{"formula": "bare (111)-oriented iridium surface", "case": "ordered monolayer of the carboxylic acid C13H26O2 (R-COOH → RCOO* + ½ H2, R = dodecyl)", "xc": "rev-vdW-DF2", "remark": "this kind of calculation missed its lab check", "packing density with the lowest energy per molecule (out of 3.93, 4.49 and 5.24) [molecules/nm²]": 4.49}
{"formula": "bare (111)-oriented platinum surface", "case": "ordered monolayer of the phosphonic acid C2H7O3P (R-PO(OH)2 → RPO3H* + ½ H2, R = ethyl)", "xc": "r2SCAN+rVV10 on rev-vdW-DF2 geometries", "remark": "this kind of calculation missed its lab check; at one density or more, includes a rearrangement of the surface", "packing density with the lowest energy per molecule (out of 3.75, 4.28 and 5) [molecules/nm²]": 3.75}
{"formula": "bare (110)-oriented copper surface", "case": "ordered monolayer of the amine C10H6F17N (R-NH2 → RNH2*, R = 1H,1H,2H,2H-perfluorodecyl)", "xc": "r2SCAN+rVV10 on rev-vdW-DF2 geometries", "remark": "this kind of calculation missed its lab check", "packing density with the lowest energy per molecule (out of 2.79, 3.19 and 3.72) [molecules/nm²]": 2.79}